compound & symmetry & system & functional & remark & result \\
\hline
Hf3AlN & Cmcm & Ru substituting for Hf (15-fold site), 1 in 18 & rev-vdW-DF2 & - & DOS within ~0.4 eV of EF 0.489 states/eV per atom \\
MoNTa & P4/nmm & Ca on the Ta site (Ca_Ta), 1 in every 8 substituted & r2SCAN+rVV10 & - & DOS within ~0.4 eV of EF 0.252 states/eV per atom \\
trirutile O₆V₂W & - & N on the O site (N_O) (site 2 of 2), 8.33% N-doped & DFT-r2SCAN & - & DOS within ~0.4 eV of EF 0.328 states/eV per atom; spin polarization near EF 99.54 %; total spin moment per cell 7 μ_B; largest local spin magnetic moment μ_spin 1.517 μ_B \\
Ca₂InPdPt & C2 & - & BEEF-vdW & - & DOS within ~0.4 eV of EF 0.423 states/eV per atom; alloy formation enthalpy from the C2/c parent compounds Ca₂Pt₂In and Ca₂Pd₂In -1.825 meV/atom \\
AlCo₂Si₂ & P3̄m1 & In on the Co site (In_Co), 1 in every 12 substituted & r2SCAN+rVV10 & - & DOS within ~0.4 eV of EF 0.228 states/eV per atom \\
tricobalt nitride (Co₃N) & P6₃22 & As on the N site (As_N), 16.7% As-doped & rMS-RPBEl & - & DOS within ~0.4 eV of EF 0.843 states/eV per atom; spin polarization near EF -47.26 %; total spin moment per cell 19.55 μ_B; largest local spin magnetic moment μ_spin 1.160 μ_B \\
Ga5AlN2As4 & Cm & S substituting for N (site 1 of 2), 1 in 6 & DFT-PBEsol & doubtful: it relaxed to a cell whose proportions differ from the given one's by over 8% & DOS within ~0.4 eV of EF 0.113 states/eV per atom \\
Cu₃La₄O₄S₄ & Fmm2 & - & DFT-r2SCAN & - & DOS within ~0.4 eV of EF 0.431 states/eV per atom \\
TaWN & P4/nmm & - & DFT-HSE06 & - & DOS within ~0.4 eV of EF 0.205 states/eV per atom \\
Al₂Pd₅Y & Fmmm & Ga on the Al site (Ga_Al), 1 in every 8 substituted & r2SCAN+rVV10 & doubtful & DOS within ~0.4 eV of EF 0.249 states/eV per atom \\
Zr2Ti3NbN6 & Pmm2 & neutral N vacancy (site 6 of 6), 48-atom cell & r2SCAN+D3(BJ)-ATM & - & DOS within ~0.4 eV of EF 0.412 states/eV per atom \\
Ge₄Ni₅PdPt & P3m1 & - & SG4 & - & DOS within ~0.4 eV of EF 0.554 states/eV per atom \\
NbNi₂Si₄Ti & P4mm & neutral Nb vacancy (V_Nb), supercell size: 32 atoms & TM & - & DOS within ~0.4 eV of EF 0.620 states/eV per atom \\
Au₅Cu₆Ni & Cmmm & - & DFT-PBEsol & - & DOS within ~0.4 eV of EF 0.330 states/eV per atom; VRH shear modulus G 51.61 GPa; isotropic Young's modulus in the Voigt–Reuss–Hill (VRH) scheme 141.1 GPa; Voigt-Reuss-Hill Poisson ratio ν_VRH 0.366; longitudinal acoustic velocity (polycrystalline average) 4.120 km/s; isotropic aggregate VS 1.891 km/s \\
Sc4Co3Zn & P4/mmm & - & SOGGA & - & DOS within ~0.4 eV of EF 0.653 states/eV per atom; spin polarization near EF 2.51 %; largest local spin magnetic moment μ_spin 0.447 μ_B \\
La₅SnZn₂ & I4/mcm & neutral La vacancy (V_La) (14-fold site), supercell size: 32 atoms & DFT-PBEsol & - & DOS within ~0.4 eV of EF 1.276 states/eV per atom \\
Al₃CoTi₂ & P6₃/mmc & Ru on the Co site (Ru_Co), 16.7% Ru-doped & SOGGA & - & DOS within ~0.4 eV of EF 0.974 states/eV per atom; spin polarization near EF 2.40 %; total spin moment per cell 8.542 μ_B; largest local spin magnetic moment μ_spin 0.428 μ_B \\
Ta2V3Mo & R-3m & neutral Mo-on-V antisite, 24-atom cell & DFT-HSE06 & - & DOS within ~0.4 eV of EF 0.321 states/eV per atom \\
Ge₃La₂MgNi₄ & P4̄m2 & neutral interstitial Ge (Geᵢ), supercell size: 30 atoms & DFT-HSE06 & doubtful: a label or description may not fit the structure that was computed & DOS within ~0.4 eV of EF 0.429 states/eV per atom \\
AlMoPd₆ & P4/mmm & - & DFT-PBEsol & - & DOS within ~0.4 eV of EF 0.693 states/eV per atom; spin polarization near EF 11.32 %; largest local spin magnetic moment μ_spin 0.380 μ_B \\
Te3As4 & R-3m & neutral As vacancy (6-fold site), 49-atom cell & HSE06+D3(BJ) & doubtful & DOS within ~0.4 eV of EF 0.237 states/eV per atom \\
CoTi₄Zr & P4/mmm & Hf on the Zr site (Hf_Zr), 1 in every 4 substituted & DFT-r2SCAN & - & DOS within ~0.4 eV of EF 1.068 states/eV per atom; spin polarization near EF 2.09 %; total spin moment per cell 1.514 μ_B; largest local spin magnetic moment μ_spin 1.205 μ_B \\
Tl16AlGa & C2/m & - & DFT-r2SCAN & - & DOS within ~0.4 eV of EF 0.461 states/eV per atom; highest zone-center phonon frequency of the computed cell 108.2 cm^-1; alloy formation enthalpy from the I4/mmm parent compounds Tl₈Al and Tl₈Ga -0.272 meV/atom \\
AsHfPTi & P6₃mc & neutral interstitial Ti (Tiᵢ), supercell size: 32 atoms & AM05 & - & DOS within ~0.4 eV of EF 0.417 states/eV per atom \\
Al₂La₃O₉Ti & Cmmm & neutral O vacancy (V_O) (site 2 of 4), supercell size: 30 atoms & DFT-r2SCAN & doubtful: the average over energy may be far from the value at the Fermi level itself, and can even change the other way & DOS within ~0.4 eV of EF 0.144 states/eV per atom; spin polarization near EF 55.52 % \\
Ga₃Sb₃Y₁₀ & P6̄2m & - & DFT-r2SCAN & - & DOS within ~0.4 eV of EF 0.641 states/eV per atom \\
Mo₃TaTi₂ & P3m1 & - & r2SCAN+SOC & - & DOS within ~0.4 eV of EF 0.960 states/eV per atom \\
Pu₃Si₂ & P4/mbm & - & HISS & - & DOS within ~0.4 eV of EF 0.635 states/eV per atom; spin polarization near EF 52.25 %; largest local spin magnetic moment μ_spin 5.188 μ_B \\
Au₂Ti & I4/mmm & Zn on the Au site (Zn_Au), 1 in every 18 substituted & r2SCAN+D3(BJ)-ATM & - & DOS within ~0.4 eV of EF 0.523 states/eV per atom; spin polarization near EF 45.60 %; total spin moment per cell 5.403 μ_B; largest local spin magnetic moment μ_spin 0.544 μ_B \\
B₂Rh₅Sc₂V & P4/mbm & neutral Rh vacancy (Vac_Rh) (4-fold site), supercell size: 40 atoms & DFT-r2SCAN & - & DOS within ~0.4 eV of EF 0.433 states/eV per atom; spin polarization near EF 33.82 %; total spin moment per cell 5.77 μ_B; largest local spin magnetic moment μ_spin 1.241 μ_B \\
CoCu₃NiRuW₂ & C2/m & - & r2SCAN+rVV10 & - & DOS within ~0.4 eV of EF 0.800 states/eV per atom; spin polarization near EF 9.93 %; largest local spin magnetic moment μ_spin 1.711 μ_B \\
Ba9Ga4 & I4/m & - & DFT-PBEsol & - & DOS within ~0.4 eV of EF 1.103 states/eV per atom \\